{"compound": "Ba8Zr3Sb4O24", "space_group": "P-3m1, no. 164", "method": "a search for surface states (r2SCAN)", "theoretical band gap of the surface at the semilocal level [eV]": 2.64}
{"compound": "Fe3Ni13", "space_group": "P4/mmm", "method": "r²SCAN", "ΔHf [eV atom⁻¹]": -0.09}
{"compound": "Ta2Mn3Ru (21-30)", "space_group": "P63/mmc, no. 194", "method": "r²SCAN", "electron work function [eV]": 4.03}
{"compound": "SrZn2As2 (0 0 1)", "space_group": "Pnma, no. 62", "method": "r²SCAN", "surface energy per unit area [J m⁻²]": 0.68}
{"compound": "Y4ScN5", "space_group": "I4/m", "method": "r²SCAN", "shear modulus [GPa]": 132, "tensile modulus [GPa]": 317}
{"compound": "MgCN2 (01-12)", "space_group": "R-3m, no. 166", "method": "the study of adsorption in HSE06+D4 (starting from r2SCAN's structures)", "H adsorption energy (HSE06+D4) [eV]": 1.63}
{"compound": "Sr3As4", "space_group": "Fdd2", "system": "(010) surface", "method": "r2SCAN+rVV10", "surface energy per unit area [J m⁻²]": 0.68}
{"compound": "In2SnBr6 (10-11)", "space_group": "R3, no. 146", "method": "r2SCAN+rVV10", "surface energy per unit area [J m⁻²]": 0.15}
{"compound": "Ba5V5O14", "space_group": "Cm, no. 8", "method": "r2SCAN+rVV10", "ΔHf [eV atom⁻¹]": -3.04}
{"compound": "ZnAlAsSe", "space_group": "R3m, no. 160", "method": "r2SCAN's harmonic phonons", "band gap shift due to zero-point motion in a fixed cell, with phonons from r2SCAN [meV]": -77, "electron–phonon band gap shift at 300 K from r2SCAN phonons, excluding thermal expansion [meV]": -169}
{"compound": "defect chalcopyrite ZnGa2S4", "method": "derived from HSE06, and from the study of self-trapping (r2SCAN, with the carrier's self-interaction removed), with any spin-orbit correction", "theoretical band gap (including any spin-orbit correction) minus the self-trapped hole level depth [eV]": 2.80}
{"compound": "Cd4TeSeS2", "space_group": "I-42m, no. 121", "method": "G0W0 with spin-orbit coupling", "theoretical band-gap energy [eV]": 1.68}